Calculated properties

r²SCAN+D3(BJ) predicts that a sheet of Sn₂GeS₂Se₄ (space group C2/m, no. 12) (1 layer) has a calculated E_g^dir of 0.753 eV.

MACE-MPA-0 (machine-learned potential) gives Ti3MoSi4 (space group Cmc21) a mean atomic volume of 14.5 Å³ per atom.

r²SCAN predicts that the (10-10) surface of Hf2Ni4ZnIn (space group P-3m1) (3.6 Å film) has a surface formation energy of 2.47 J/m^2.

r²SCAN predicts that a substitutional zinc impurity at the palladium site (Zn_Pd) (site 5 of 5) in MnPd₁₂Au₃ (space group P4/mmm, no. 123) (1 in 24) has a lattice parameter along the a axis of 3.930 Å, a lattice constant c of 15.88 Å, a mean dopant-site bond length (CN = 12) of 2.779 Å and a ΔV_atom/V_atom of -0.364 %.